First-principles data

compound  space group  case  method  result
MgSnO3  R32  at 5 GPa  rigid-ion Morse (force field)  volume 11.0 Å³ per atom
HfSSe  P3m1  +0.5% biaxial strain in the (0001) plane  PBE+D3(BJ)  lattice constant a 3.674 Å; lattice constant c 5.913 Å; density 6.954 g/cm³; mean distance to the nearest neighbour 2.583 Å; shortest distance from Se to its first shell of neighbours 2.672 Å; longest distance from Se to its first shell of neighbours 2.672 Å
TaSn2S4Se2  P-3m1  -  PBE+D3(BJ)  density of states within about 0.2 eV of the Fermi level 0.253 states/eV per atom
1T-HfS₂  No. 164  -0.5% biaxial strain in the (0001) plane  PBE+D3(BJ)  energy relative to the unstrained cell 0.811 meV/atom; mean in-plane stress, positive in tension -0.866 GPa